First-principles data

According to HSE06, a (110)-oriented Ag₉Cu surface (No. 123) (6.1 Å thick film) has a calculated VBM–CBM gap of 0.00 eV. At the GAM level, the (001) surface of WPt12 (Im-3) (7.4 Å film) shows an average DOS within approximately ±0.2 eV of the Fermi level of 1.148 states/eV per atom.